DFT results

Sr4AsNTe (Cmcm) by r2SCAN+rVV10 → 44 component of the elastic stiffness tensor in Voigt notation 22.1 GPa, 55 component of the elastic stiffness tensor in Voigt notation 44.8 GPa, 66 component of the elastic stiffness tensor in Voigt notation 24.7 GPa
triclinic Bi3InO16Ta4 (P1) by r²SCAN → 45 component of the elastic stiffness tensor in Voigt notation 2.2 GPa, 46 component of the elastic stiffness tensor in Voigt notation -1.8 GPa, 56 component of the elastic stiffness tensor in Voigt notation -1.3 GPa